Crystal	System	Theory	Remark	Result
gaseous CoBr(CO)3	name: bromotricarbonylcobalt	binary-encounter-Bethe (BEB) theory on G0W0 levels//ωB97X-D3(BJ)	not checked against measurements; a ground state's spin is unsure	total electron-impact ionization cross section at 10 eV 0.264 Å²; total electron-impact ionization cross section at 12 eV 1.17 Å²; total electron-impact ionization cross section at 15 eV 2.56 Å²; total electron-impact ionization cross section at 20 eV 5.11 Å²; total electron-impact ionization cross section at 30 eV 9.89 Å²; total electron-impact ionization cross section at 50 eV 14.4 Å²
gaseous TeS	name: tellurium monosulfide	binary-encounter-Bethe (BEB) theory on G0W0 levels//ωB97X-D3(BJ)	not checked against measurements	total electron-impact ionization cross section at 10 eV 0.332 Å²; total electron-impact ionization cross section at 12 eV 1.28 Å²; total electron-impact ionization cross section at 15 eV 3.18 Å²; total electron-impact ionization cross section at 20 eV 5.54 Å²; total electron-impact ionization cross section at 30 eV 8.23 Å²; total electron-impact ionization cross section at 50 eV 9.56 Å²
gaseous RhMe2	name: dimethylrhodium	binary-encounter-Bethe (BEB) theory on Hartree-Fock orbitals with an ωB97M-V threshold	not checked against measurements	total electron-impact ionization cross section at 10 eV 0.263 Å²
gaseous MoOF2	name: difluorooxomolybdenum	binary-encounter-Bethe (BEB) theory on G0W0 levels//ωB97X-D3(BJ)	not checked against measurements	total electron-impact ionization cross section at 10 eV 0.000249 Å²; total electron-impact ionization cross section at 12 eV 0.165 Å²; total electron-impact ionization cross section at 15 eV 0.539 Å²; total electron-impact ionization cross section at 20 eV 2.10 Å²; total electron-impact ionization cross section at 30 eV 4.57 Å²; total electron-impact ionization cross section at 50 eV 7.00 Å²